Q: What does PBEsol give for FeCo5Al2 (I4/mmm)?
A: The net magnetization is 1.10 μ_B/atom.

Task: estimate the HSE06 result for the strontium iron cobalt carbide Sr6FeCoC8 (P-1) (using the Ba6FeCoC8 cell parameters).
Answer: calculated energy gap 0.00 eV